Computed values

With PBEsol, we obtain for the (11-20) face of NaLiBe2As2 (No. 164) (5.7 Å thin film) an ionization energy of 4.60 eV.

With HSE06, we obtain for the (100) face of HfSbTe (No. 71) (3.8 Å thin film) an ionization energy of 4.57 eV.

With PBEsol, we obtain for the (100) face of InGa4P4Sb (No. 44) (7.9 Å thin film) an ionization energy of 5.12 eV.

Calculations on the (110) surface of NaGaO2 (I-42d) (3.7 Å film) with MS1 yield an ionization energy of 5.42 eV.

With LDA, we obtain for the (100) face of CuAsSe2 (No. 33) (11.4 Å thin film) (remark: doubtful: the cell's symmetry or starting geometry may have kept it from a lower structure) an ionization energy of 4.80 eV.

Calculations on the (11-20) face of Cs2K2CdP2 (No. 166) (5.8 Å thin film) with HSE06 yield an ionization energy of 2.27 eV.

Calculations on the (001) face of LiTiSi2O6 pyroxene (7.4 Å thin film) with r2SCAN yield an ionization energy of 4.66 eV.

Calculations on the (110) face of CdGaNO (No. 29) (8.9 Å thin film) with HISS yield an ionization energy of 6.23 eV.